Calculated properties

According to DFT-r2SCAN, Co2Sc2Pa (space group Immm, #71) has an E_form of -0.27 eV per atom. According to DFT-r2SCAN, Pd6Au5Te (space group Immm) has an ε_2 at 3 eV excluding the intraband (Drude) term of 10 and an ε_2 at 5 eV excluding the intraband (Drude) term of 6.1. At the DFT-r2SCAN level, CaLa2NbO6 (space group R-3) shows a theoretical derivative of the smallest direct gap with respect to ln V of -0.92 eV, a fractional change in magnetic moment per fractional change in volume of 0.08 and a K of 114 GPa. According to DFT-r2SCAN, Sc2IrSi (space group P21/m) has a ρλ product along the least favorable axis of 44.8 ×10⁻¹⁶ Ω m². According to r²SCAN+rVV10, Ba2MnS4 (space group I4/mmm) has a principal EFG component V_zz at the Ba site of -0.03 ×10²¹ V/m², a principal EFG component V_zz at the Mn site of -0.73 ×10²¹ V/m², an EFG asymmetry parameter η at the Mn site of 0.00, an abs(C_Q) for Mn of 5.82 MHz and a max. NQR freq. (Mn) of 1.75 MHz. At the r²SCAN shifted to the HSE06 gap level, RhSrSbO6 (space group P312, #149) shows a lowest photon energy with direct absorption coefficient α_dir ≥ 10 μm⁻¹ of 1.47 eV and a maximum theoretical PV efficiency for a 0.5-micrometer-thick absorber (direct absorption only) of 30.0 %. At the DFT-r2SCAN level, Mg3Rh (space group P63/mmc) shows an occupation n_4d per Rh atom of 9.1 and a centroid of the occupied Rh 4d PDOS (E_F = 0) of -2.11 eV. According to r²SCAN+rVV10, TiO(IO3)2 (space group Cmc21) has an elastic tensor component C11 of 93.9 GPa, an elastic tensor component C12 of 16.3 GPa, an elastic tensor component C13 of 15.1 GPa, an elastic tensor component C22 of 66.3 GPa, an elastic tensor component C23 of 3.6 GPa and an elastic tensor component C33 of 154 GPa. At the r²SCAN+rVV10 level, Pb2Cs3Br9 (space group P-3m1, #164) shows an occupation n_5p per Cs atom of 6.0, a centroid of the occupied Cs 5p PDOS (E_F = 0) of -7.55 eV, an occupation n_6s per Pb atom of 1.7, a centroid of the occupied Pb 6s PDOS (E_F = 0) of -7.62 eV, an occupation n_6p per Pb atom of 1.7 and an occupation n_4p per Br atom of 5.4. According to DFT-r2SCAN, ZnMnCr4S8 (space group F-43m) has a Mn local moment of -4.07 μ_B and a Cr local moment of 2.72 μ_B. At the DFT-r2SCAN level, Zr2PtAl3 (space group R-3m) shows a ρλ product along the least favorable axis of 55.3 ×10⁻¹⁶ Ω m². According to DFT-r2SCAN, MgSc2Y3 (space group P4/mmm, #123) has a ratio of absorption cross-section to particle volume for a small sphere suspended in water at wavelengths of 400 to 700 nm of 21 μm²/μm³ and a ratio of absorption cross-section to particle volume for a small sphere suspended in water at wavelengths of 700 to 1350 nm of 7.0 μm²/μm³. At the DFT-r2SCAN level, SnNiZr10Sb4 (space group I422, #97) shows an elastic tensor component C11 of 228 GPa, an elastic tensor component C12 of 95.2 GPa, an elastic tensor component C13 of 63.7 GPa, an elastic tensor component C33 of 182 GPa, an elastic tensor component C44 of 40.3 GPa and an elastic tensor component C66 of 79.1 GPa. At the DFT-r2SCAN level, Ti4GeAs7 (space group Pm, #6) shows a modulus of elasticity in shear of 81.4 GPa, an E-modulus of 199 GPa, a Poisson ratio of 0.22, a density of 6.51 g/cm³, a K of 118 GPa and a Ranganathan–Ostoja-Starzewski anisotropy index of 0.09. According to DFT-r2SCAN, Ca4PdCu3 (space group Pmm2) has a partial DOS of Ca 3d states at E_F per eV and Ca atom of 0.34, a partial DOS of Pd 4d states at E_F per eV and Pd atom of 0.088 and a partial DOS of Cu 3d states at E_F per eV and Cu atom of 0.049. At the DFT-r2SCAN level, NaKRb2H4 (space group Cmcm, #63) shows an electron effective mass along [100] of 0.54 mₑ, an electron effective mass along the c axis of 0.69 mₑ and an effective electron mass in the b direction of 3.1 mₑ. According to DFT-r2SCAN, CaLaMg4Ir2 (space group Amm2) has a N(E_F) of 0.49 per eV per atom. According to r²SCAN+rVV10, Np2ThTl3Te6 (space group C2/m, #12) has a principal EFG component V_zz at the Th site of -2.55 ×10²¹ V/m², an EFG asymmetry parameter η at the Th site of 0.17, an abs(C_Q) for Th of 192 MHz and a max. NQR freq. (Th) of 57.3 MHz. According to r²SCAN+rVV10, Sn2Ca3S7 (space group Ima2, #46) has an electron density-of-states effective mass of 4.4 mₑ, an effective density of states for electrons at T = 300 K of 2.3e+20 cm^-3, an energy separation between the two lowest conduction bands of 0.00 eV, a m_h* of 3.2 mₑ, a valence-band density-of-states effective mass of 3.9 mₑ and a hole effective density of states (Nv) at 300 K of 1.9e+20 cm^-3. According to DFT-r2SCAN, Mo3Si4 (space group I4/mmm, #139) has a distance between the nearest molybdenum and silicon atoms of 2.56 Å. At the DFT-r2SCAN level, Sn2Pt9Fe (space group P4/mmm, #123) shows a theoretical VBM–CBM gap of 0.00 eV. According to r²SCAN+rVV10, CdSb4Se7 (space group P-3m1, #164) has an occupation n_4d per Cd atom of 10, a VBM-referenced center of mass of the occupied Cd 4d partial DOS of -8.79 eV, an occupation n_5s per Sb atom of 1.9, a VBM-referenced center of mass of the occupied Sb 5s partial DOS of -8.71 eV, an occupation n_5p per Sb atom of 2.5 and an occupation n_4p per Se atom of 4.5. According to DFT-r2SCAN, AlAu4Ag2Sr2 (space group I4/mmm, #139) has a ⟨V_Bader⟩(Sr) of 18.2 Å³, a ⟨V_Bader⟩(Ag) of 23.0 Å³, a ⟨V_Bader⟩(Au) of 27.9 Å³ and a ⟨V_Bader⟩(Al) of 7.5 Å³. At the DFT-HSE06 level, CsKTcO4 (space group P21/m) shows a theoretical VBM–CBM gap of 1.64 eV.